crystal & case & method & vertical relaxation of surface oxygen (negative towards the centre of the slab) [Å] \\
\hline
beta-V$_{2}$O$_{5}$(001) & half a plane of O termination above O & r²SCAN+rVV10 & 0.00 \\